First-principles data

We ran HSE06 on N-on-O substitution near the SiO2/polar GaN interfaces (2.6 Å into amorphous SiO2 from interface 2 (N face, (000-1), of GaN), site bonded to 2 Si) (remark: one site in one model; includes a wider rearrangement of the stack; not converged with the cell's size; this method missed its lab check; includes rebonding) and found that its vertical trap level above E_V of GaN, charge state +3 → +2 is 2.44 eV, its relaxation energy after the vertical transition from charge +3 to +2 is 2.05 eV and its ΔQ between the relaxed geometries of charge states +3 and +2 is 14.3 amu^½ Å.